DFT results

When MgHg4SeS4 (I-4, no. 82) is calculated with r2SCAN+rVV10, the net spin moment is 0.00 μB/atom.

When a (11-20)-oriented surface of Ca3IrO6 (R-3, no. 148) is calculated with r²SCAN (remark: perhaps lowered by a distortion), the E_surf is 1.42 J m-2.

When Ca2ScO3 (I4/mmm, no. 139) is calculated with r²SCAN, the calculated band gap is 0.00 eV.

When NaBiTeS (P4/nmm) is calculated with r2SCAN+rVV10, the calculated band gap is 0.91 eV.

When Li3Ta8Ir8Al3Sn3Ge2 (R3m, no. 160) is calculated with TASK, the excess of the minimum direct energy gap over E_g (DFT, TASK functional) is 0.00 eV.

When the (111) surface of Y2Sc2O (P4/mmm) is calculated with r2SCAN+rVV10, the work function φ is 3.69 eV.

When Li5TiP3 (Imm2, no. 44) is calculated with HSE06, the net spin moment is 0.00 μB/atom.

We ran r²SCAN on a (101)-oriented surface of Cu15TaNb4S20 (P-42m, no. 111) (remark: may be polar) and found that its E_surf is 0.65 J m-2.

When NaY2O2 (I4/mmm, no. 139) is calculated with r2SCAN+rVV10 (remark: the magnetic order is undecided), the largest atom-resolved magnetic moment is 0.10 μB, the magnetization is 0.09 T and the Fermi-level spin polarization magnitude is 11 %.

When Lu2MgNiO6 (P21/c) is calculated with r2SCAN+U, the ΔE_f is -2.82 eV/atom.

When CoSc2O4 (Fd-3m, no. 227) is calculated with r2SCAN+U+rVV10, the bulk modulus K is 168 GPa.

When LiBi3O3SICl (P21/m, no. 11) is calculated with HSE06, the calculated band gap is 1.60 eV.

We ran r2SCAN+U on the (001) surface of CrTi23O48 (Cm) (on: anion) and found that its E_ads(H) on an anion is -1.75 eV.

We ran r2SCAN+D4 on 2H-SnS2 and found that its barrier height for layer gliding is 1.50 meV/Å² and its energy barrier for interlayer sliding at the more resistant gap if two exist is 1.50 meV/Å².

We ran r²SCAN on NaTlCu12Al16Th2O48 (Fm-3, no. 202) and found that its net spin moment is 0.00 μB/atom.

We ran r²SCAN on Rb2CaO2 (I-42d, no. 122) and found that its ρ_calc is 3.90 g/cm³, its decomposition energy (negative if stable) is 102 meV per atom and its atomization energy per atom is 3.67 eV/atom.

When B2TeO6 (R-3) is calculated with r²SCAN, the decomposition energy (negative if stable) is 35 meV per atom.

When PtHgCd (P-62m) is calculated with r²SCAN, the ρ_calc is 15.06 g/cm³, the decomposition energy (negative if stable) is 135 meV per atom, the atomization energy per atom is 2.56 eV/atom and the N(E_F) is 0.32 per eV per atom.

When Na4Si3B3O12Br (P-43n, no. 218) is calculated with r2SCAN+rVV10, the ΔE_f is -2.65 eV/atom.

We ran r²SCAN on BaReO3 (Pm-3m) and found that its average volume per atom is 13.2 Å³/atom.

When Rb3W2O8 (C2/m, no. 12) is calculated with HSE06, the calculated band gap is 2.80 eV.

When ThTiN2 (Pmmn) is calculated with r²SCAN, the shear modulus is 122 GPa and the Young's modulus is 308 GPa.

When a (110)-oriented surface of Cu3Fe3Ga2Se8 (P-4, no. 81) (slab: large) is calculated with r²SCAN, the E_ad of H using r²SCAN is 0.32 eV, the energy of adsorption of CO (r²SCAN meta-GGA) is -0.83 eV and the atomic hydrogen adsorption energy minus CO adsorption energy from the r²SCAN meta-GGA is 1.15 eV.

When a (0001)-oriented surface of Ba2PdSi (R3m, no. 160) is calculated with the study of adsorption in the RPA (on RPBE's orbitals and structures), the ΔE_RPA(top − best non-top site) for CO is 0.30 eV.